Computed values

Compound  Space group  Case  Theory  Distance between the Pt-Al neighbours that the load stretches most (at 0% tensile strain) [Å]  Distance between the Pt-Al neighbours that the load stretches most (at 1% tensile strain) [Å]  Distance between the Pt-Al neighbours that the load stretches most (at 2.5% tensile strain) [Å]  Distance between the Pt-Al neighbours that the load stretches most (at 5% tensile strain) [Å]  Distance between the Pt-Al neighbours that the load stretches most (at 7.5% tensile strain) [Å]  Distance between the Pt-Al neighbours that the load stretches most (at 10% tensile strain) [Å]
PtAl2  Fm-3m  fluorite-type structure, under a constant hydrostatic tension of 2 GPa, in tension along [111], other stresses relaxed, stress and strain counted from the hydrostatic state  r2SCAN meta-GGA  2.567  2.579  2.599  2.634  2.673  2.713